According to GAM, the point defect Pd_Al in D0c AlPt3 (Pd doping level: 12.5%) has a D(E) averaged from about 0.4 eV below to about 0.4 eV above E_F of 0.842 states/eV per atom.